Relaxed structures from a DFT study of In on Ge's site at the 90° Shockley partial in Ge (Fd-3m)

They can include metastable forms and reference structures, such as a clean host or a free molecule. Learned potentials proposed many of the starting structures, and made any amorphous part.

The defect in the dipole's cell (Ge575In, charge -1), relaxed in r2SCAN:
576
Lattice="19.6782 -19.7375 0.0104 21.9969 19.7375 -0.0297 0 0 16.0607" pbc="T T T"
Ge 20.503 -16.856 0.015
Ge 22.784 -16.019 0.013
Ge 15.736 -13.563 0.011
Ge 22.695 -13.561 0.009
Ge 18.055 -12.736 0.013
Ge 24.973 -12.695 0.007
Ge 11.021 -10.295 0.021
Ge 18.025 -10.269 0.009
Ge 24.945 -10.253 0.002
Ge 20.346 -9.451 0.007
Ge 20.377 -6.989 0.008
Ge 27.269 -6.998 -0.007
Ge 15.735 -6.158 0.003
Ge 22.701 -6.166 0.004
Ge 29.574 -6.193 0.016
Ge 8.612 -6.145 0.009
Ge 15.837 -3.688 0.003
Ge 22.807 -3.705 0.005
Ge 29.61 -3.747 0.025
Ge 3.825 -2.88 0.02
Ge 18.21 -2.877 0.002
Ge 25.141 -2.887 -0.001
Ge 18.524 -0.424 0.009
Ge 1.126 0.415 0.031
Ge 20.859 0.419 -0.01
Ge 35.524 2.824 0.003
Ge 7.672 2.916 -0.005
Ge 21.154 2.872 0
Ge 14.36 3.022 0.016
Ge 30.623 3.585 0.039
Ge 23.503 3.702 -0.002
Ge 37.827 3.709 -0.005
Ge 16.662 3.768 0.002
Ge 30.65 6.088 0.014
Ge 16.722 6.205 0.005
Ge 23.605 6.166 -0.009
Ge 33 6.937 -0.01
Ge 19.029 7.01 -0.004
Ge 25.949 6.976 -0.002
Ge 25.978 9.447 -0.01
Ge 12.145 9.458 -0.009
Ge 19.043 9.459 0.001
Ge 14.439 10.257 0.031
Ge 21.352 10.28 0.01
Ge 28.316 10.258 0.008
Ge 21.308 12.741 -0.01
Ge 28.289 12.737 -0.006
Ge 16.717 13.51 -0.015
Ge 23.616 13.561 -0.014
Ge 23.518 16.023 -0.014
Ge 18.887 16.851 -0.008
Ge 3.492 -0.416 0.082
Ge 7.949 0.448 0.072
Ge 14.429 12.69 0.059
Ge 31.919 -2.984 0.151
Ge 13.926 0.643 0.274
Ge 32.48 -0.642 0.679
Ge 11.606 0.649 1.304
Ge 34.789 -0.628 1.723
Ge 11.043 3.001 1.841
Ge 12.199 -6.082 1.943
Ge 12.235 -3.576 1.875
Ge 24.343 0.404 1.937
Ge 8.714 7.065 1.937
Ge 17.047 -16.846 2.022
Ge 19.341 -16.012 2.024
Ge 19.236 -13.555 2.018
Ge 26.123 -13.529 1.999
Ge 14.507 -12.794 2.018
Ge 21.538 -12.731 2.015
Ge 14.513 -10.297 2.01
Ge 21.504 -10.275 2.011
Ge 28.365 -10.251 1.982
Ge 16.848 -9.462 2.02
Ge 30.674 -9.495 2.002
Ge 9.841 -9.437 2.025
Ge 23.806 -9.441 2.012
Ge 30.678 -7.076 2.009
Ge 16.879 -6.982 2.022
Ge 23.835 -6.991 2.011
Ge 9.845 -6.926 2.012
Ge 19.224 -6.169 2.017
Ge 26.147 -6.178 2.003
Ge 5.03 -3.691 2.034
Ge 19.33 -3.702 2.021
Ge 26.24 -3.727 2.005
Ge 35.217 -3.016 2.009
Ge 21.679 -2.876 2.009
Ge 28.549 -2.914 2.042
Ge 7.353 -2.829 2.043
Ge 14.68 -2.814 1.987
Ge 28.808 -0.451 1.96
Ge 21.97 -0.42 1.99
Ge 17.494 0.427 2.039
Ge 39.367 0.43 1.987
Ge 4.262 2.884 2.014
Ge 17.721 2.884 2.015
Ge 24.657 2.86 1.994
Ge 34.173 3.534 2
Ge 27.053 3.647 1.989
Ge 20.044 3.709 2.01
Ge 6.507 3.767 1.98
Ge 13.272 3.899 1.997
Ge 27.125 6.13 1.996
Ge 34.161 6.055 1.992
Ge 20.146 6.167 2.006
Ge 13.299 6.305 2.01
Ge 29.49 6.921 2.037
Ge 15.608 7.037 2.014
Ge 22.469 6.995 2.004
Ge 29.507 9.427 2.014
Ge 15.605 9.465 2.025
Ge 22.495 9.458 2.004
Ge 17.899 10.28 2.008
Ge 24.82 10.277 2.002
Ge 17.863 12.726 2.006
Ge 24.79 12.745 2
Ge 20.151 13.559 2
Ge 27.113 13.576 2.003
Ge 20.045 16.011 1.992
Ge 22.326 16.847 1.992
Ge 22.013 19.31 2.002
Ge 32.965 -6.278 2.102
Ge 15.18 -0.383 2.085
Ge 4.667 0.433 2.088
Ge 31.713 2.762 2.113
Ge 32.952 -3.855 2.161
Ge 7.082 -0.357 2.196
Ge 31.102 0.353 2.416
Ge 11.743 -0.356 3.607
Ge 35.754 0.358 3.826
Ge 11.131 -2.764 3.909
Ge 38.167 -0.427 3.931
Ge 27.664 0.38 3.938
Ge 9.886 3.853 3.861
Ge 9.872 6.276 3.921
Ge 20.512 -16.851 4.031
Ge 22.791 -16.011 4.032
Ge 15.728 -13.582 4.021
Ge 22.69 -13.56 4.023
Ge 18.049 -12.75 4.023
Ge 24.977 -12.729 4.017
Ge 11.019 -10.302 4.022
Ge 18.025 -10.283 4.022
Ge 24.936 -10.286 4.016
Ge 20.346 -9.461 4.02
Ge 27.228 -9.469 4
Ge 13.344 -9.428 4.005
Ge 20.379 -7 4.019
Ge 27.234 -7.043 4.011
Ge 13.355 -6.922 3.985
Ge 29.542 -6.308 4.014
Ge 22.698 -6.17 4.016
Ge 8.682 -6.057 4.031
Ge 15.717 -6.129 4.026
Ge 29.57 -3.903 4.027
Ge 36.331 -3.769 4.042
Ge 22.803 -3.713 4.012
Ge 15.792 -3.647 4.034
Ge 8.669 -3.534 4.024
Ge 3.796 -2.89 4.032
Ge 18.186 -2.862 4.029
Ge 25.127 -2.895 4.004
Ge 3.474 -0.426 4.037
Ge 25.354 -0.441 3.978
Ge 1.147 0.424 4.011
Ge 20.877 0.417 4.033
Ge 28.164 2.813 4.035
Ge 35.486 2.828 3.98
Ge 14.295 2.91 3.982
Ge 21.167 2.873 4.015
Ge 7.62 3.015 4.014
Ge 16.608 3.715 4.019
Ge 23.517 3.699 4.004
Ge 37.809 3.687 3.99
Ge 16.7 6.169 4.02
Ge 23.618 6.169 4.014
Ge 33 6.925 4.01
Ge 19.01 6.987 4.014
Ge 25.965 6.981 4.004
Ge 12.158 7.072 4.014
Ge 19.032 9.44 4.011
Ge 12.138 9.491 4.016
Ge 25.997 9.463 4.011
Ge 14.447 10.246 4.033
Ge 21.34 10.269 3.994
Ge 28.341 10.293 4.014
Ge 21.299 12.729 4.008
Ge 28.336 12.79 4.006
Ge 16.715 13.525 4.024
Ge 23.605 13.55 4.007
Ge 23.498 16.009 4
Ge 18.893 16.864 3.991
Ge 18.504 -0.408 4.086
Ge 14.036 0.448 4.063
Ge 30.61 3.574 4.147
Ge 30.644 6.08 4.08
Ge 14.445 12.669 4.074
Ge 31.798 -3.004 4.183
Ge 8.049 0.626 4.3
Ge 31.237 -0.652 4.72
Ge 10.359 0.64 5.34
Ge 28.917 -0.646 5.749
Ge 39.346 0.411 5.941
Ge 10.921 2.982 5.869
Ge 17.017 -16.863 6.033
Ge 19.32 -16.029 6.037
Ge 19.224 -13.569 6.035
Ge 26.123 -13.511 6.039
Ge 14.553 -12.74 6.028
Ge 21.528 -12.744 6.033
Ge 14.53 -10.262 6.014
Ge 21.493 -10.287 6.031
Ge 28.383 -10.261 6.002
Ge 23.795 -9.46 6.023
Ge 30.681 -9.462 6.038
Ge 9.855 -9.443 6.029
Ge 16.863 -9.447 6.026
Ge 16.893 -6.978 6.022
Ge 23.817 -7.012 6.025
Ge 30.679 -7.041 6.045
Ge 9.848 -6.936 6.033
Ge 19.235 -6.168 6.024
Ge 26.122 -6.208 6.018
Ge 12.195 -6.089 6.009
Ge 26.183 -3.773 6.02
Ge 5.014 -3.713 6.029
Ge 19.344 -3.707 6.023
Ge 12.224 -3.586 5.984
Ge 28.484 -3.024 6.008
Ge 21.691 -2.877 6.021
Ge 35.169 -2.92 6.029
Ge 7.316 -2.824 6.02
Ge 34.891 -0.451 5.951
Ge 21.987 -0.426 6.032
Ge 24.325 0.405 6.005
Ge 4.27 2.898 6.028
Ge 17.707 2.876 6.029
Ge 24.643 2.851 6.01
Ge 13.231 3.743 5.998
Ge 20.04 3.701 6.021
Ge 27.009 3.686 6.019
Ge 34.313 3.667 6.026
Ge 6.519 3.792 6.042
Ge 34.23 6.143 6.014
Ge 13.267 6.189 6.006
Ge 20.145 6.164 6.023
Ge 27.106 6.159 6.027
Ge 8.732 7.045 5.957
Ge 15.573 6.991 6.03
Ge 22.469 6.991 6.027
Ge 15.569 9.431 6.032
Ge 22.478 9.461 5.995
Ge 29.523 9.453 6.018
Ge 17.862 10.245 6.008
Ge 24.814 10.261 6.024
Ge 17.867 12.691 6.013
Ge 24.786 12.73 6.013
Ge 20.138 13.587 6.001
Ge 27.105 13.558 6.013
Ge 20.046 16.035 5.997
Ge 22.337 16.852 6.01
Ge 22.036 19.319 5.982
Ge 32.977 -6.267 6.089
Ge 32.953 -3.845 6.142
Ge 14.636 -2.813 6.067
Ge 6.803 -0.385 6.129
Ge 4.499 0.431 6.068
Ge 17.323 0.431 6.096
Ge 31.99 2.8 6.138
Ge 29.465 6.964 6.051
Ge 14.897 -0.345 6.203
Ge 32.613 0.388 6.434
Ge 10.23 -0.388 7.619
Ge 10.854 -2.801 7.914
Ge 27.947 0.343 7.851
Ge 36.038 0.383 7.925
Ge 9.89 3.843 7.911
Ge 21.303 10.321 7.944
Ge 20.504 -16.856 8.046
Ge 22.785 -16.019 8.044
Ge 15.735 -13.563 8.043
Ge 22.695 -13.561 8.04
Ge 18.054 -12.736 8.044
Ge 24.974 -12.695 8.037
Ge 11.013 -10.294 8.046
Ge 18.023 -10.269 8.04
Ge 24.947 -10.252 8.034
Ge 13.349 -9.453 8.024
Ge 20.344 -9.45 8.038
Ge 27.248 -9.436 8.009
Ge 13.379 -6.965 8.001
Ge 20.376 -6.988 8.038
Ge 27.27 -6.996 8.025
Ge 15.734 -6.159 8.032
Ge 22.7 -6.165 8.034
Ge 29.576 -6.193 8.048
Ge 8.615 -6.142 8.038
Ge 36.323 -3.796 8.01
Ge 8.532 -3.665 8.028
Ge 15.835 -3.69 8.033
Ge 22.806 -3.703 8.035
Ge 18.208 -2.88 8.031
Ge 25.138 -2.881 8.025
Ge 18.523 -0.429 8.039
Ge 25.521 -0.438 7.958
Ge 38.34 -0.434 7.987
Ge 20.858 0.415 8.017
Ge 28.207 2.812 7.986
Ge 35.525 2.821 8.034
Ge 7.673 2.92 8.024
Ge 21.154 2.865 8.032
Ge 14.359 3.021 8.046
Ge 23.512 3.676 8.01
Ge 37.827 3.708 8.026
Ge 16.661 3.768 8.034
Ge 23.608 6.124 8.03
Ge 30.649 6.091 8.044
Ge 16.729 6.206 8.036
Ge 9.867 6.264 7.965
Ge 32.998 6.937 8.019
Ge 12.165 7.038 8.009
Ge 19.035 7.015 8.035
Ge 25.943 6.981 8.034
Ge 12.158 9.459 8.018
Ge 19.03 9.469 8
Ge 26.022 9.457 8.027
Ge 28.346 10.257 8.019
Ge 28.294 12.739 8.027
Ge 21.295 12.755 7.989
Ge 16.722 13.506 8.015
Ge 23.616 13.554 8.026
Ge 23.522 16.016 8.018
Ge 18.894 16.837 8.016
Ge 29.61 -3.747 8.056
Ge 3.827 -2.877 8.052
Ge 3.493 -0.414 8.112
Ge 1.126 0.415 8.062
Ge 7.952 0.453 8.1
Ge 30.62 3.586 8.068
Ge 14.457 10.254 8.054
Ge 14.434 12.687 8.086
Ge 31.921 -2.985 8.184
Ge 13.926 0.643 8.305
Ge 32.482 -0.643 8.712
Ge 11.605 0.65 9.335
Ge 34.792 -0.631 9.753
Ge 12.233 -3.579 9.905
Ge 11.044 3.003 9.871
Ge 19.235 -13.557 10.048
Ge 26.125 -13.528 10.029
Ge 14.505 -12.794 10.049
Ge 21.538 -12.732 10.045
Ge 14.505 -10.297 10.041
Ge 21.504 -10.275 10.042
Ge 28.376 -10.25 10.012
Ge 16.843 -9.463 10.05
Ge 30.688 -9.495 10.032
Ge 23.806 -9.44 10.043
Ge 30.684 -7.076 10.039
Ge 23.835 -6.989 10.041
Ge 9.845 -6.927 10.043
Ge 19.222 -6.17 10.048
Ge 26.145 -6.172 10.034
Ge 12.198 -6.083 9.973
Ge 26.237 -3.719 10.036
Ge 35.222 -3.02 10.039
Ge 21.678 -2.876 10.04
Ge 14.676 -2.821 10.018
Ge 21.969 -0.421 10.02
Ge 28.806 -0.45 9.99
Ge 24.343 0.403 9.968
Ge 39.367 0.421 10.017
Ge 4.264 2.885 10.045
Ge 17.706 2.86 10.045
Ge 24.656 2.855 10.024
Ge 34.171 3.533 10.03
Ge 27.05 3.647 10.019
Ge 20.019 3.679 10.041
Ge 6.509 3.768 10.01
Ge 13.273 3.9 10.028
Ge 20.143 6.122 10.037
Ge 27.124 6.131 10.027
Ge 34.16 6.055 10.023
Ge 13.303 6.305 10.041
Ge 22.459 6.889 10.035
Ge 15.613 7.037 10.044
Ge 8.716 7.066 9.967
Ge 29.512 9.43 10.045
In 22.504 9.456 10.035
Ge 17.915 10.277 10.038
Ge 24.925 10.311 10.032
Ge 17.868 12.722 10.037
Ge 24.831 12.756 10.03
Ge 20.158 13.549 10.03
Ge 27.131 13.608 10.033
Ge 20.05 16 10.022
Ge 22.329 16.843 10.022
Ge 22.015 19.306 10.032
Ge 17.046 -16.853 10.052
Ge 19.34 -16.014 10.054
Ge 9.843 -9.438 10.056
Ge 16.877 -6.983 10.052
Ge 32.971 -6.282 10.132
Ge 5.05 -3.67 10.064
Ge 19.329 -3.703 10.051
Ge 28.549 -2.913 10.072
Ge 7.367 -2.812 10.074
Ge 15.172 -0.392 10.115
Ge 4.67 0.434 10.118
Ge 17.484 0.41 10.069
Ge 31.71 2.763 10.144
Ge 29.489 6.923 10.068
Ge 15.619 9.466 10.056
Ge 32.957 -3.858 10.191
Ge 7.091 -0.346 10.227
Ge 31.1 0.354 10.446
Ge 11.742 -0.355 11.639
Ge 11.132 -2.763 11.941
Ge 35.758 0.354 11.856
Ge 9.888 3.855 11.892
Ge 24.978 -12.729 12.047
Ge 24.939 -10.286 12.045
Ge 20.344 -9.461 12.049
Ge 27.231 -9.468 12.028
Ge 13.339 -9.428 12.04
Ge 20.378 -6.999 12.049
Ge 27.235 -7.041 12.039
Ge 13.353 -6.923 12.016
Ge 29.544 -6.308 12.043
Ge 22.697 -6.168 12.047
Ge 22.802 -3.711 12.043
Ge 25.125 -2.889 12.038
Ge 25.35 -0.433 12.016
Ge 38.172 -0.437 11.965
Ge 1.147 0.424 12.04
Ge 27.663 0.381 11.969
Ge 35.486 2.825 12.01
Ge 14.295 2.911 12.013
Ge 21.167 2.866 12.044
Ge 7.622 3.019 12.046
Ge 16.607 3.714 12.047
Ge 37.809 3.686 12.019
Ge 23.621 6.126 12.035
Ge 9.874 6.278 11.951
Ge 32.998 6.925 12.042
Ge 19.017 6.991 12.037
Ge 25.959 6.987 12.028
Ge 12.161 7.073 12.044
Ge 26.042 9.475 12.034
Ge 28.343 12.793 12.035
Ge 23.604 13.542 12.028
Ge 23.502 16.001 12.028
Ge 18.9 16.85 12.028
Ge 20.513 -16.851 12.061
Ge 22.791 -16.01 12.062
Ge 15.727 -13.583 12.051
Ge 22.691 -13.56 12.053
Ge 18.048 -12.75 12.053
Ge 11.012 -10.302 12.059
Ge 18.023 -10.283 12.051
Ge 8.685 -6.054 12.063
Ge 15.715 -6.131 12.058
Ge 29.571 -3.903 12.056
Ge 36.334 -3.773 12.074
Ge 15.79 -3.649 12.065
Ge 8.674 -3.532 12.055
Ge 3.798 -2.888 12.06
Ge 18.185 -2.865 12.061
Ge 3.475 -0.424 12.067
Ge 18.502 -0.413 12.117
Ge 14.035 0.448 12.094
Ge 20.875 0.413 12.066
Ge 28.161 2.814 12.066
Ge 23.527 3.672 12.053
Ge 30.643 6.082 12.11
Ge 16.707 6.17 12.05
Ge 19.018 9.449 12.072
Ge 12.152 9.492 12.051
Ge 14.465 10.244 12.07
Ge 21.29 10.308 12.121
Ge 28.371 10.293 12.064
Ge 14.45 12.666 12.106
Ge 21.286 12.742 12.069
Ge 16.721 13.522 12.054
Ge 31.8 -3.005 12.212
Ge 30.607 3.576 12.179
Ge 8.05 0.632 12.333
Ge 31.236 -0.653 12.749
Ge 10.36 0.641 13.373
Ge 28.917 -0.646 13.779
Ge 10.922 2.982 13.901
Ge 14.53 -10.262 14.045
Ge 28.383 -10.261 14.03
Ge 26.122 -6.208 14.047
Ge 12.195 -6.09 14.041
Ge 12.224 -3.586 14.016
Ge 28.484 -3.024 14.037
Ge 7.316 -2.824 14.05
Ge 34.891 -0.451 13.981
Ge 39.347 0.411 13.972
Ge 13.231 3.743 14.029
Ge 20.04 3.701 14.047
Ge 34.23 6.143 14.044
Ge 13.267 6.189 14.037
Ge 20.145 6.163 14.047
Ge 27.106 6.159 14.046
Ge 8.732 7.045 13.986
Ge 22.47 6.991 14.034
Ge 24.814 10.261 14.032
Ge 24.786 12.729 14.036
Ge 27.105 13.558 14.039
Ge 22.337 16.851 14.036
Ge 22.037 19.318 14.011
Ge 17.017 -16.863 14.062
Ge 19.32 -16.029 14.066
Ge 19.224 -13.569 14.065
Ge 26.123 -13.511 14.069
Ge 14.553 -12.74 14.058
Ge 21.528 -12.744 14.063
Ge 21.493 -10.287 14.06
Ge 23.795 -9.46 14.051
Ge 30.681 -9.462 14.066
Ge 9.855 -9.443 14.076
Ge 16.863 -9.447 14.056
Ge 16.893 -6.978 14.053
Ge 23.817 -7.012 14.055
Ge 30.679 -7.041 14.075
Ge 9.848 -6.936 14.066
Ge 32.977 -6.267 14.118
Ge 19.234 -6.168 14.056
Ge 26.182 -3.773 14.05
Ge 5.014 -3.713 14.057
Ge 19.344 -3.707 14.055
Ge 21.691 -2.878 14.054
Ge 35.169 -2.92 14.058
Ge 14.635 -2.813 14.099
Ge 21.986 -0.427 14.066
Ge 4.499 0.431 14.098
Ge 17.323 0.431 14.125
Ge 24.325 0.404 14.053
Ge 4.269 2.898 14.059
Ge 17.708 2.876 14.057
Ge 24.643 2.851 14.064
Ge 27.008 3.686 14.053
Ge 34.313 3.667 14.055
Ge 6.519 3.793 14.074
Ge 15.573 6.991 14.058
Ge 29.465 6.963 14.085
Ge 15.569 9.432 14.089
Ge 22.478 9.461 14.067
Ge 29.523 9.453 14.071
Ge 17.862 10.245 14.062
Ge 17.867 12.691 14.05
Ge 20.138 13.587 14.056
Ge 20.047 16.035 14.053
Ge 32.953 -3.845 14.172
Ge 6.803 -0.385 14.159
Ge 14.897 -0.345 14.233
Ge 31.99 2.801 14.167
Ge 32.613 0.388 14.462
Ge 10.229 -0.39 15.651
Ge 10.851 -2.803 15.946
Ge 27.949 0.342 15.882
Ge 9.888 3.841 15.942
Ge 27.245 -9.437 16.036
Ge 13.382 -6.964 16.032
Ge 36.319 -3.792 16.043
Ge 25.526 -0.446 15.994
Ge 38.337 -0.424 16.02
Ge 36.035 0.387 15.955
Ge 28.21 2.811 16.017
Ge 9.864 6.262 15.996
Ge 12.162 7.037 16.039
Ge 13.354 -9.453 16.058
Ge 8.528 -3.668 16.059
